First-principles data

PET-MAD (a learned potential) gives the Li atom migrating along Si(0)–Si(II)–O in Si(001)–SiO2 interface model A (entry 10, 2.37 Å Si–Si bond, 138° Si–O–Si angle) strained by +4.0% a reaction energy of the hop of -0.753 eV and an activation barrier E_a for the diffusion jump of 0.141 eV. r2SCAN (VASP, four layers) predicts that O/Tc/W/Tc(0001) at +2% strain has an adsorption energy of oxygen at a coverage of 1/4 ML of -4.16 eV, a differential O adsorption energy from 1/4 to 1/2 ML of -4.00 eV, an O adsorption energy (θ = 1/2 → 1 ML) of -2.96 eV, a work function shift at 1/4 ML coverage of 0.18 eV and an O–surface stretching frequency at 1/4 ML of 514 1/cm. PET-MAD (a learned potential) predicts that the (110) twist grain boundary (Σ = 3) of Mo with one interstitial B atom in each of cavities 1 and 2 has a segregation energy per defect of -1.22 eV, a grain boundary energy of -1.19 J m⁻² and an excess free volume of 0.478 Å. r2SCAN (VASP) predicts that O_ads on Ag(111) covered with one monolayer of Ti has an adsorption energy of oxygen at a coverage of 1/4 ML of -6.49 eV, a work function shift at 1/4 ML coverage of 0.033 eV and an O–surface stretching frequency at 1/4 ML of 423 1/cm.